{"formula": "OH-terminated amorphous HfO2 (6.7 OH nm⁻²)", "case": "reaction O-H* + HfCp(NMe2)3 → O-Hf(C5H5)(NMe2)2* + HNMe2 (HfCp(NMe2)3 = (cyclopentadienyl)tris(dimethylamido)hafnium) at a full inhibitor layer of ethanethiol (bound by EtSH + OH* → C2H5S* + H2O; 3.3 per nm²), less one molecule per cell,, in-plane cell area 1.19 nm²", "xc": "optB88-vdW//r2SCAN+rVV10", "remark": "not checked against measurements; a lower path may exist; one patch of a glass that a learned potential made", "ETS relative to the separated reactants [eV]": -0.05, "energy barrier with respect to the adsorbed state [eV]": 1.45, "TS energy on the inhibited surface relative to that on the uninhibited surface, each at its best site [eV]": 1.68}
{"formula": "amorphous Si3N4 film surface with NH2 and NH site densities of 4.3 and 4.3 nm⁻², respectively", "case": "reaction MoOF4 → MoOF3* + F*, in-plane cell area 1.16 nm²", "xc": "optB88-vdW//r2SCAN+rVV10", "remark": "r2SCAN+rVV10 missed its lab check on barriers; its edge-sharing tetrahedra may be unusually reactive; one patch of a glass that a learned potential made; the slab has a lower form", "ETS relative to the separated reactants [eV]": -0.43}
{"formula": "amorphous SiO2 with 4.1 OH per nm²", "case": "reaction O-H* + Hf(NMe2)4 → O-Hf(NMe2)3* + HNMe2 (Hf(NMe2)4 = tetrakis(dimethylamido)hafnium) at a full inhibitor layer of bis(dimethylamino)dimethylsilane (bound by SiMe2(NMe2)2 + H* → SiC4H12N* + C2H7N; 2.1 per nm²), 1.45 nm² cell", "xc": "HSE06-D3(BJ)//r2SCAN+rVV10", "remark": "not checked against measurements; one patch of a glass that a learned potential made; the slab has a lower form", "ETS relative to the separated reactants [eV]": -0.12, "energy barrier with respect to the adsorbed state [eV]": 0.64, "reaction energy with the products still adsorbed, referenced to the separated reactants [eV]": -1.08, "reaction energy between isolated reactants and isolated products [eV]": -0.76}
{"formula": "Mo(110) (clean surface)", "case": "reaction GaMe3 → GaMe2* + Me* (GaMe3 = trimethylgallium) at a full inhibitor layer of aniline (bound by aniline → C6H6N* + ½ H2; 2.6 per nm²), less one molecule per cell,, in-plane cell area 1.54 nm²", "xc": "rev-vdW-DF2//r2SCAN+rVV10", "remark": "not checked against measurements; from a constrained structure, not a true saddle", "ETS relative to the separated reactants [eV]": -1.69}
{"formula": "bare TiN(100)", "case": "reaction [C4H9O3P]H* + MoCl5 → [C4H9O3P]MoCl4* + HCl at a full inhibitor layer of butylphosphonic acid (bound by BuPO3H2 → PC4H10O3* + ½ H2; 5.6 per nm²), 1.78 nm² cell", "xc": "rev-vdW-DF2//r2SCAN+rVV10", "remark": "not checked against measurements; from a constrained structure, not a true saddle", "ETS relative to the separated reactants [eV]": 5.42}
{"formula": "W(110) (clean surface)", "case": "reaction MoCl5 → MoCl4* + Cl* at a full inhibitor layer of methanesulfonic acid (bound by MeSO3H → CH3SO3* + ½ H2; 6.1 per nm²), in-plane cell area 1.48 nm²", "xc": "r2SCAN+rVV10", "remark": "not checked against measurements; from a constrained structure, not a true saddle", "ETS relative to the separated reactants [eV]": 2.50, "TS energy on the inhibited surface relative to that on the uninhibited surface, each at its best site [eV]": 9.26}
{"formula": "bare Cu(111)", "case": "reaction [C4H9S]* + Ru(EtCp)2 → EtCp* + [C4H9S]Ru(EtCp) (Ru(EtCp)2 = bis(ethylcyclopentadienyl)ruthenium) at a full inhibitor layer of butanethiol (bound by BuSH → C4H9S* + ½ H2; 6.1 per nm²), less one molecule per cell,, 1.48 nm² cell", "xc": "r2SCAN+rVV10", "remark": "not checked against measurements; a higher saddle may lie on the way; an inhibitor lifts off the surface, over an unknown barrier; an unconfirmed saddle; includes a rearrangement of the surface; the top may be a constrained point on the way into the layer", "ETS relative to the separated reactants [eV]": 2.20, "energy barrier with respect to the adsorbed state [eV]": 2.97}
{"formula": "OH-terminated amorphous Al2O3 (7.2 OH nm⁻²)", "case": "reaction Mo(CO)6 → Mo(CO)5* + CO at a full inhibitor layer of butylphosphonic acid (bound by BuPO3H2 + OH* → PC4H10O3* + H2O; 5.4 per nm²), less one molecule per cell,, in-plane cell area 1.11 nm²", "xc": "rev-vdW-DF2//r2SCAN+rVV10", "remark": "not checked against measurements; from a constrained structure, not a true saddle; one patch of a glass that a learned potential made; the reference layer relaxed to a lower form; the slab has a lower form", "ETS relative to the separated reactants [eV]": 4.79, "energy barrier with respect to the adsorbed state [eV]": 5.28}
{"formula": "Ru(0001) (clean surface)", "case": "reaction C5H14NSi* + H2 → SiMe3(NMe2) + H* at a full inhibitor layer of (dimethylamino)trimethylsilane (bound by SiMe3(NMe2) → SiC5H14N* + ½ H2; 1.9 per nm²), in-plane cell area 1.57 nm²", "xc": "rev-vdW-DF2//r2SCAN+rVV10", "remark": "r2SCAN+rVV10 missed its lab check on layers' densities and losses; a barrierless path may exist", "ETS relative to the separated reactants [eV]": 0.01, "maximum barrier from a local minimum on the reaction path [eV]": 0.95}
{"formula": "wurtzite-structure (B4) CoO(0001) with 5.7 bridging OH per nm², standing in for the native oxide of cobalt", "case": "reaction Ru(EtCp)2 → C14H17Ru* + H* (by C-H scission, and then H2O leaves to the gas; Ru(EtCp)2 = bis(ethylcyclopentadienyl)ruthenium) at a full inhibitor layer of aniline (bound by aniline + OH* → C6H6N* + H2O; 3.6 per nm²), less one molecule per cell,, in-plane cell area 1.40 nm²", "xc": "rev-vdW-DF2//r2SCAN+rVV10", "remark": "not checked against measurements; an unconfirmed saddle; the reference layer relaxed to a lower form; this method nearly closes the oxide's gap", "ETS relative to the separated reactants [eV]": 1.05, "energy barrier with respect to the adsorbed state [eV]": 2.05, "TS energy on the inhibited surface relative to that on the uninhibited surface, each at its best site [eV]": 0.84}
{"formula": "OH-terminated amorphous TiO2 (4.1 OH nm⁻²)", "case": "reaction O-[C3H9Si]* + MoO2Cl2 → O-MoOCl2(O[C3H9Si])* at a full inhibitor layer of (dimethylamino)trimethylsilane (bound by SiMe3(NMe2) + H* → SiC3H9* + C2H7N; 3.4 per nm²), less one molecule per cell,, in-plane cell area 1.46 nm²", "xc": "r2SCAN+rVV10", "remark": "not checked against measurements; one patch of a glass that a learned potential made", "ETS relative to the separated reactants [eV]": 0.71, "energy barrier with respect to the adsorbed state [eV]": 1.55, "reaction energy with the products still adsorbed, referenced to the separated reactants [eV]": -0.90}